{"formula": "In2Se3", "sg": "Imm2, no. 44", "case": "at 300 K", "xc": "r2SCAN+rVV10", "median group velocity of heat-carrying phonons along the direction of lowest thermal conductivity [km/s]": 1.1, "median phonon lifetime (heat-carrying modes, minimum-κ direction) [ps]": 16}
{"formula": "ReCl3", "sg": "R-3m, no. 166", "xc": "r2SCAN+rVV10", "frequency-pressure slope of the highest phonon mode [cm-1/GPa]": 1.8, "mode Grüneisen parameter γ of the highest optical phonon": 0.06, "minimum mode Grüneisen parameter for frequencies at or above 50 cm-1": -0.1, "elastic bulk modulus [GPa]": 12}
{"formula": "BaCa(SO4)2", "sg": "P-3m1, no. 164", "case": "electrons", "xc": "r2SCAN with spin–orbit coupling", "S (900 K, doping 1e+18 cm⁻³) [uV/K]": -587, "S (900 K, doping 1e+19 cm⁻³) [uV/K]": -389, "S (900 K, doping 1e+20 cm⁻³) [uV/K]": -200, "S (900 K, doping 1e+21 cm⁻³) [uV/K]": -58}
{"formula": "ThNBr", "sg": "P4/nmm", "xc": "HSE", "electronic contribution to the dielectric constant": 5.61, "refractive index (RI)": 2.37, "birefringence magnitude": 0.160, "normal-incidence reflectivity from ε_∞": 0.165, "optical polarizability [Å³ per formula unit]": 9.19}
{"formula": "NbVO4", "sg": "I41md", "xc": "PBEsol+U", "remark": "without LO-TO splitting", "highest-frequency Γ mode without LO–TO splitting [cm^-1]": 803}
{"formula": "Cu2In2Te3S", "sg": "C2, no. 5", "case": "at 300 K", "xc": "r2SCAN+rVV10", "median mean free path of heat carriers [nm]": 120, "median group velocity v_g of the heat carriers [km/s]": 1.9, "median heat-carrier lifetime [ps]": 51}
{"formula": "Cu2InAlSe2S2", "sg": "P1, no. 1", "case": "electrons", "xc": "r2SCAN with spin–orbit coupling", "remark": "The undoped crystal's own electrons and holes change the coefficient by 10 μV/K or more up to 10¹⁸ per cm³ at 900 K, and the second set's often at heavier doping and lower temperature too. Those values hang on the gap, and on giving electrons and holes the same relaxation time. r2SCAN usually makes a gap too narrow. HSE06 gives these bands a gap of 1.71 eV", "S (600 K, doping 1e+18 cm⁻³) [uV/K]": -354, "S (600 K, doping 1e+19 cm⁻³) [uV/K]": -172, "S (600 K, doping 1e+20 cm⁻³) [uV/K]": -57}
{"formula": "Sr5Bi3F", "sg": "I4/mcm, no. 140", "case": "electrons", "xc": "HSE06 with spin–orbit coupling", "maximum power factor per unit relaxation time (PF/τ) for Seebeck magnitudes ≥ 100 μV/K at 600 K [×10¹⁰ W/(m K² s)]": 18}
{"formula": "BaMn2(P2O7)2", "sg": "P-1", "case": "O 1s core level, reference: IrO2, in space group 136", "xc": "r²SCAN", "binding energy below the valence band edge [eV]": 530.39, "XPS chemical shift [eV]": 0.39, "initial-state shift [eV]": -2.09, "relaxation contribution to the binding energy shift [eV]": 2.48}
{"formula": "GaVO3", "sg": "Cmcm, no. 63", "case": "at 300 K", "xc": "r2SCAN+U", "cubic anharmonic force as a percentage of the harmonic force at classical thermal displacements": 14, "percent 4-phonon contribution to τ⁻¹ of heat-carrying phonons": 3, "percentage contribution of tunneling to thermal conductivity": 2}
{"formula": "KNO3", "sg": "R3m, no. 160", "case": "electrons", "xc": "HSE06 with spin–orbit coupling", "peak relaxation-time-normalized power factor at 300 K [×10¹⁰ W/(m K² s)]": 7.9, "peak relaxation-time-normalized power factor at 600 K [×10¹⁰ W/(m K² s)]": 19, "peak relaxation-time-normalized power factor at 900 K [×10¹⁰ W/(m K² s)]": 26}
{"formula": "FeScIn2O6", "sg": "R3, no. 146", "case": "at 300 K", "xc": "r2SCAN+U", "median mean free path of heat carriers [nm]": 90, "median group velocity v_g of the heat carriers [km/s]": 3.4, "median heat-carrier lifetime [ps]": 22}